| formula | functional | remark | reaction energy (each species adsorbed separately) [eV] |
|---|---|---|---|
| MoH2(a) + H(a) → MoH(a) + H2(a) on tetragonal MoSi2(112) (Si-terminated) | optB88-vdW//rev-vdW-DF2 | this method puts whole depositions too far uphill | 0.88 |